Calculated properties

We ran a mean-field microkinetic model on rev-vdW-DF2 (worse than guessing on published processes) on Pt growth on Pt(111) by thermal ALD, half-cycle A: Pt(CH2CHCH2)2, half-cycle B: H2O2 (doses: 10 Pa for 2 s then 100 Pa for 10 s, with 5 s purges) (remark: this model missed its lab check; the precursor already loosens a ligand as it lands; the model has no sink for the precursor's carbon, so any that stays limits growth; saturation is unsure, as dense layers rebuild the surface; unlimited, CVD-like growth from an endless supply of gas, with solid C favoured) and found that its net Pt loading per cycle at T = 100 °C is 65 atoms/nm², its net Pt loading per cycle at T = 200 °C is 18000 atoms/nm² and its net Pt loading per cycle at T = 400 °C is 21 atoms/nm².